DFT results

We ran r²SCAN+rVV10 on Sr₃Ca₂As₃ (P6₃/mcm) and found that its ρ_calc is 4.07 g/cm³, its formation energy with respect to competing phases is 21 meV atom⁻¹, its cohesive energy of the solid is 3.71 eV atom⁻¹ and its total DOS at the Fermi energy is 0.01 per eV per atom.
We ran r2SCAN on ThCr2Si2-type YIr₂Si₂ and found that its formation energy is -1.18 eV atom⁻¹.
When the (001) surface of LiZn2InSeS3 (P2/m) is calculated with band alignment in G0W0 (on r²SCAN's bands), the G₀W₀ ionization energy (IE) of the lowest-energy facet is 7.66 eV and the EA (G0W0) is 4.66 eV.
When the (101̄0) facet of AgAlO₂ (P6₃/mmc) is calculated with r2SCAN, the ionization potential (IP) is 5.36 eV.
We ran r²SCAN+rVV10 on BaSc₂Ge₂ (I4/mmm) (face: (0 0 1)) and found that its area-weighted mean surface energy from the Wulff construction is 0.91 J/m², its flatness of the equilibrium crystal shape is 1.68, its Wulff shape elongation is 1, its sphericity (Wulff construction) is 0.86, its energy of formation of a 5 nm nanocrystal is -0.553 eV atom⁻¹ and its proportion of the equilibrium crystal habit covered by {001} faces is 9 %.
We ran r2SCAN on Zr3SnN (Cmcm) and found that its magnetization M is 0.00 μ_B/atom.
We ran r2SCAN on the (10-1) surface of Cs4KTiWO3F9 (Pm) and found that its surface energy γ is 0.21 J/m².
We ran r²SCAN+U on Rb2LiFeF6 (Fm-3m) and found that its shear elastic modulus is 23 GPa and its modulus of elasticity in tension is 59 GPa.